Computed values

When K4CdP2 (space group R-3m) (-1.6% uniaxial strain along [11-20]) is calculated with HSE06@PBE, the calculated smallest direct gap is 1.547 eV.
When Ba2MgCl4I2 (space group I4/mmm) (at 0.5 GPa) is calculated with HSE06@PBE, the calculated smallest direct gap is 4.671 eV.
We ran HSE06 on cubic TiRuTe (space group F-43m) (at the lattice parameters of TiFeTe) and found that its calculated smallest direct gap is 2.522 eV.
We ran PBE on InGaAl2O6 (space group Cm) and found that its calculated smallest direct gap is 2.310 eV.
We ran rVV10 on rhombohedral YScGa2N4 (space group R-3m) (at the lattice parameters of YScIn2N4) and found that its calculated smallest direct gap is 1.027 eV.
We ran GW (G0W0 from PBE) on orthorhombic disodium metasilicate (space group Cmc2_1) and found that its calculated smallest direct gap is 7.239 eV.
We ran PBEsol on tetragonal TiZr2O6 (space group I4/mmm) and found that its calculated smallest direct gap is 1.514 eV.
When rutile (titanium(IV) oxide) is calculated with HSE06, the calculated smallest direct gap is 3.406 eV. As measured, TiO2 (P42/mnm) has a smallest direct gap of 3.2 eV (rutile).
We ran PBE0 on tetragonal ordered Hf0.5Zr0.5O2 (space group I-4m2) and found that its calculated smallest direct gap is 6.660 eV.
We ran GW (G0W0 from PBE) on rhombohedral ScBN2 (space group R3m) (at the lattice parameters of InBN2) and found that its calculated smallest direct gap is 3.657 eV.
We ran PBE on hexagonal Zn2Sc2O5 (space group P6_3/mmc) and found that its calculated smallest direct gap is 2.459 eV.
We ran HSE06 on chalcopyrite CuAlSe2 (space group I-42d) (+3% biaxial strain in the (001) plane, other dimensions held) and found that its calculated smallest direct gap is 1.973 eV. In experiments on unstrained CuAlSe2 (chalcopyrite, I-42d), the band gap is 2.7 eV (298 K).